Task: estimate the DFT (r2SCAN) result for an O atom (neighbours Zn at 1.91 Å (which has 3 O), Zn at 2.00 Å (4 O), Zn at 2.01 Å (4 O), In at 2.14 Å (5 O); 3.08 Å from the defect) at an O vacancy (charge +2; the missing O was bonded to 2 In and 2 Zn; nearest metals In at 2.2 Å, Zn at 2.5 Å, Zn at 2.5 Å, In at 2.7 Å and In at 3.2 Å) in amorphous oxide of In and Zn in the atomic ratio 1:3 (remark: not checked against measurements; a learned potential made the glass; without the cell's charged background, about 0.2 eV higher per unit of positive charge; with the core hole its sign may differ).
Answer: initial-state contribution to the O 1s binding energy shift from the average over O atoms in the defect-free film 0.49 eV and initial-state O 1s core-level shift (CLS) from the same atom's binding energy in the pristine structure 0.47 eV

Task: estimate the DFT (r2SCAN) result for an O atom (bonded to 3 In and 1 Zn; 2.80 Å from the defect) at an O vacancy holding one H (charge +1; as H on metal; the missing O was bonded to 2 In, 1 Ga and 1 Zn; nearest metals In at 2.1 Å, Ga at 2.1 Å, In at 2.2 Å, Zn at 2.4 Å and Zn at 3.4 Å) in amorphous oxide with a metal composition of In:Ga:Zn = 4:1:1 (remark: not checked against measurements; a learned potential made the glass; without the cell's charged background, about 0.2 eV higher per unit of positive charge; with the core hole its sign may differ).
Answer: initial-state contribution to the O 1s binding energy shift from the average over O atoms in the defect-free film -0.13 eV and initial-state O 1s core-level shift (CLS) from the same atom's binding energy in the pristine structure -0.01 eV

Q: What does DFT (r2SCAN) give for an O atom (bonded to 1 In and 2 Ga; 1.68 Å from the defect) at interstitial H (charge +1; as a hydroxyl; nearest metals In at 2.6 Å, In at 2.6 Å, In at 2.7 Å, Ga at 2.8 Å and Ga at 2.9 Å) in amorphous oxide with a metal composition of In:Ga:Zn = 3:1:2 (remark: not checked against measurements; a learned potential made the glass; without the cell's charged background, about 0.2 eV higher per unit of positive charge; with the core hole its sign may differ)?
A: The initial-state contribution to the O 1s binding energy shift from the average over O atoms in the defect-free film is 0.42 eV and the initial-state O 1s core-level shift (CLS) from the same atom's binding energy in the pristine structure is 0.14 eV.

Task: estimate the DFT (r2SCAN) result for an O atom (bonded to 3 Ga; 2.56 Å from the defect) at an O vacancy holding two H (charge 0; as two H on metals; the missing O was bonded to 1 In and 3 Ga; nearest metals Ga at 2.1 Å, Ga at 2.1 Å, In at 2.3 Å, Ga at 2.8 Å and In at 3.5 Å) in amorphous oxide of In and Ga in the atomic ratio 1:5 (remark: not checked against measurements; a learned potential made the glass; with the core hole its sign may differ).
Answer: initial-state contribution to the O 1s binding energy shift from the average over O atoms in the defect-free film 0.16 eV and initial-state O 1s core-level shift (CLS) from the same atom's binding energy in the pristine structure -0.18 eV